Zn2KPS [I4mm] by DFT (r2SCAN) -> calculated band gap 2.19 eV